ZnEt2 adsorbed on bare WC(0001), ending in W (molecular adsorption, coverage 1.14 nm⁻²) was studied in vdW-DF2 (remark: at best metastable, as a reacted form is lower in r2SCAN+rVV10), where its d_min(Zn_ads-W_surf) equals 2.71 Å.